DFT results

[DFT-r2SCAN] YRuGeSi [P2₁/m, monoclinic]: Ge-site Vzz = -9.74 ×10²¹ V/m², asymmetry parameter η of the Ge EFG tensor = 0.47, magnitude of CQ(Ge) = 46.2 MHz, frequency of the uppermost Ge NQR line = 7.56 MHz, Si-site Vzz = -2.76 ×10²¹ V/m², asymmetry parameter η of the Si EFG tensor = 0.58
[DFT-r2SCAN] Mg₂Pd₃Sn₂ [R3m, rhombohedral]: theoretical bandgap = 0.00 eV
[DFT-r2SCAN] TiPd₁₂Sn₃ [P4/mmm, tetragonal]: CIELAB lightness = 85, a* coordinate in CIELAB color space = -2, CIE b* = 5, C* (CIELAB color) = 5
[DFT-r2SCAN] TiNbNi [Ima2, orthorhombic]: intensity reflection coefficient at 450 nm = 55 %, intensity reflection coefficient at 550 nm = 60 %, intensity reflection coefficient at 633 nm = 66 %, intensity reflection coefficient at 650 nm = 66 %
[DFT-r2SCAN] TlCuPaS4 [P21/m]: CIELAB lightness = 69, a* coordinate in CIELAB color space = -3, CIE b* = 13, C* (CIELAB color) = 13
[DFT-r2SCAN] Ta₆NbMo₂ [C2/m, monoclinic]: elastic stiffness C11 = 316 GPa, elastic stiffness C12 = 163 GPa, elastic stiffness C13 = 157 GPa, elastic stiffness C22 = 317 GPa, elastic stiffness C23 = 161 GPa, elastic stiffness C33 = 309 GPa
[r2SCAN+U] CuCrO2 [C2/m]: magnitude of CQ(Cr) = 5.36 MHz, frequency of the uppermost Cr NQR line = 2.72 MHz, O-site Vzz = 2.71 ×10²¹ V/m², asymmetry parameter η of the O EFG tensor = 0.07, magnitude of CQ(O) = 1.67 MHz, frequency of the uppermost O NQR line = 0.502 MHz
[DFT-r2SCAN] Ca₂Zn [I4/mcm, tetragonal]: mean Bader effective charge QB of Ca = 1.16 e, mean Bader effective charge QB of Zn = -2.33 e
[r2SCAN+rVV10 shifted to the HSE06 gap] Cs3La2YTe6 [C2/m]: n(589 nm, E ⊥ ab) = 2.56, n (E ∥ b, λ = 589 nm) = 2.75, refractive index for 589 nm light polarised parallel to the a-axis = 2.76
[DFT-r2SCAN] Cr₄Mn₅ [I4/mmm, tetragonal]: density of states at the Fermi energy = 0.68 per eV per atom
[r2SCAN+rVV10 shifted to the HSE06 gap] BaEu2I6 [P-31m]: refractive index extrapolated to infinite wavelength = 1.82, ε∞ = 3.30, refractive index at 589 nm = 1.86, double refraction at long wavelengths = 0.022, 589 nm birefringence = 0.027, Abbe number Vd = 24
[DFT-r2SCAN] Heusler Fe₂TiSi: elastic stiffness C11 = 491 GPa, elastic stiffness C12 = 132 GPa, elastic stiffness C44 = 166 GPa
[r2SCAN+rVV10] TlAgTeO₃ [Iba2, orthorhombic]: c-axis hole mass mh,c = 1.7 m_0, hole eff. mass (b direction) = 34 m_0
[DFT-r2SCAN] CsPb2F7 [Cmmm]: density of states at the Fermi energy = 0.24 per eV per atom
[r2SCAN+U] NaTlUBr₆ [P-31c, trigonal]: in-plane (ab) hole effective mass = 1.6 m_0, c-axis hole mass mh,c = 5.6 m_0
[r2SCAN+U] Tl₂AgFeF₆ [R-3, rhombohedral]: VB1–VB2 splitting in the spin channel of the VBM = 0.19 eV
[r2SCAN+U] Y2NiCoO6 [P21/c]: elastic stiffness C46 = -7.8 GPa
[DFT-HSE06] Ra₂Ca₂P₂O [I4/mmm, tetragonal]: theoretical bandgap = 1.18 eV
[r2SCAN+rVV10] MnCr₂Se₆ [C2/m, monoclinic]: logarithmic volume derivative of the magnetic moment = 0.43, bulk modulus −V(∂P/∂V) = 42.0 GPa
[DFT-r2SCAN] Y4Ni3Cu [Pmm2] (remark: metallic, and in good metals electrons carry most of the heat): B/G ratio = 3.53, longitudinal sound velocity vL = 4.20 km s⁻¹, shear wave velocity = 1.91 km s⁻¹, vm = 2.15 km s⁻¹, Debye temperature = 234 K, minimum phonon thermal conductivity = 0.60 W/(m·K)
[r2SCAN+U+rVV10] CsTl2MnI8 [P2/m]: mean atomic volume = 37.9 Å³ per atom
[r2SCAN+rVV10] RaAl2S4 [Cccm]: CBM effective mass = 0.68 m_0
[DFT-r2SCAN] Al₂PuCmO₆ [Cm, monoclinic]: net magnetic moment = 2 μB per formula unit, magnetization = 0.22 T
[DFT-r2SCAN] Hf₂V₄Al₃C₃ [C2/c, monoclinic]: Hf-site Vzz = 4.65 ×10²¹ V/m², asymmetry parameter η of the Hf EFG tensor = 0.84, magnitude of CQ(Hf) = 379 MHz, frequency of the uppermost Hf NQR line = 75.0 MHz
[r2SCAN+U] Y2FeAlO6 [P21/c]: E_above_hull = 16 meV per atom, ρ_calc = 5.50 g/cm^3
[r2SCAN+U] V₄OF₁₁ [C2, monoclinic]: magnetization = 0.058 T
[DFT-r2SCAN] ScRhAl [P-62m]: CIELAB lightness = 76, a* coordinate in CIELAB color space = 3, CIE b* = -4, C* (CIELAB color) = 6
[DFT-r2SCAN] Zr₃Co₂Si₇ [P2/m, monoclinic]: 4d-projected local density of states at the Fermi level per eV per zirconium atom = 0.58, 3d-projected local density of states at the Fermi level per eV per cobalt atom = 0.39, 3p-projected local density of states at the Fermi level per eV per silicon atom = 0.14
[DFT-r2SCAN] SrCu₂P₂ [I4/mmm, tetragonal]: Sr-site Vzz = 0.16 ×10²¹ V/m², asymmetry parameter η of the Sr EFG tensor = 0.00, magnitude of CQ(Sr) = 1.16 MHz, frequency of the uppermost Sr NQR line = 0.193 MHz, Cu-site Vzz = -0.22 ×10²¹ V/m², asymmetry parameter η of the Cu EFG tensor = 0.00
[DFT-r2SCAN] Sc₃CoRu₂Sn₃ [P-62m, hexagonal]: ρλ along the worst axis = 25.2 ×10⁻¹⁶ Ω m², spin polarisation of the current = 23 %
[r2SCAN+rVV10] Na₂NpTe₃ [C2/m, monoclinic]: average atomic basin volume of sodium from Bader analysis = 10.2 Å^3, average atomic basin volume of neptunium from Bader analysis = 22.3 Å^3, average atomic basin volume of tellurium from Bader analysis = 49.3 Å^3
[r2SCAN+rVV10] C₈H₄Br₆ [P2₁/c, monoclinic]: per-atom electron population of the occupied C(2p) states = 3.0, per-atom electron population of the occupied H(1s) states = 0.7, hydrogen 1s band centre (filled states only, valence band top at zero) = -5.58 eV, per-atom electron population of the occupied Br(4p) states = 5.0, bromine 4p band centre (filled states only, valence band top at zero) = -1.89 eV